Computed values

When V$_{2}$Ni$_{6}$Rh [C2/m, No. 12] is calculated with r2SCAN, the unscreened Drude plasma energy is 2.90 eV, the minimum Drude plasma frequency over polarization directions is 2.68 eV, the ħω of the lowest plasmon is 11.21 eV, the localised surface plasmon Q factor (−ε$_{1}$/ε$_{2}$) for 633 nm light is 0.15, the total solar absorptance of an opaque surface is 31 % and the T$_{lum}$ (film thickness 10 nm) is 9 %. When Nb3RuB7 [Cmcm] is calculated with r2SCAN, the unscreened Drude plasma energy is 3.89 eV, the minimum Drude plasma frequency over polarization directions is 3.46 eV, the ħω of the lowest plasmon is 23.72 eV, the localised surface plasmon Q factor (−ε$_{1}$/ε$_{2}$) for 633 nm light is 0.32, the total solar absorptance of an opaque surface is 35 % and the T$_{lum}$ (film thickness 10 nm) is 18 %. When Ag$_{4}$AsSe$_{5}$ [I4, No. 79] is calculated with r2SCAN, the unscreened Drude plasma energy is 3.93 eV, the minimum Drude plasma frequency over polarization directions is 3.52 eV, the ħω of the lowest plasmon is 16.24 eV, the total solar absorptance of an opaque surface is 43 %, the T$_{lum}$ (film thickness 10 nm) is 45 % and the energy width ΔE of the hyperbolic window is 0.00 eV. When ordered W$_{0.5}$Mo$_{0.5}$Rh [Pmm2, No. 25] is calculated with r2SCAN, the unscreened Drude plasma energy is 6.74 eV, the minimum Drude plasma frequency over polarization directions is 6.21 eV, the ħω of the lowest plasmon is 10.58 eV, the total solar absorptance of an opaque surface is 36 %, the T$_{lum}$ (film thickness 10 nm) is 13 % and the energy width ΔE of the hyperbolic window is 0.00 eV. When Rh$_{3}$Ir$_{2}$Pt$_{4}$ [C2/m, No. 12] is calculated with r2SCAN, the unscreened Drude plasma energy is 6.51 eV, the minimum Drude plasma frequency over polarization directions is 5.83 eV, the localised surface plasmon Q factor (−ε$_{1}$/ε$_{2}$) for 633 nm light is 0.96, the total solar absorptance of an opaque surface is 18 %, the T$_{lum}$ (film thickness 10 nm) is 11 % and the energy width ΔE of the hyperbolic window is 0.00 eV. When Ca3Ni6Sn5 [Immm] is calculated with r2SCAN, the unscreened Drude plasma energy is 3.63 eV, the minimum Drude plasma frequency over polarization directions is 2.91 eV, the ħω of the lowest plasmon is 13.65 eV, the localised surface plasmon Q factor (−ε$_{1}$/ε$_{2}$) for 633 nm light is 0.22, the total solar absorptance of an opaque surface is 41 % and the T$_{lum}$ (film thickness 10 nm) is 35 %. When SrPtAu$_{2}$In [Imm2, No. 44] is calculated with r2SCAN, the unscreened Drude plasma energy is 5.17 eV, the minimum Drude plasma frequency over polarization directions is 4.82 eV, the ħω of the lowest plasmon is 10.55 eV, the localised surface plasmon Q factor (−ε$_{1}$/ε$_{2}$) for 633 nm light is 0.55, the total solar absorptance of an opaque surface is 37 % and the T$_{lum}$ (film thickness 10 nm) is 35 %. We ran r2SCAN+U on GdNiO$_{3}$ [R$\bar{3}$c, No. 167] and found that its unscreened Drude plasma energy is 2.83 eV, its minimum Drude plasma frequency over polarization directions is 2.77 eV, its total solar absorptance of an opaque surface is 71 %, its T$_{lum}$ (film thickness 10 nm) is 70 %, its energy width ΔE of the hyperbolic window is 0.00 eV and its avg. Im ε$_{inter}$ for λ from 800 to 2500 nm is 5.8.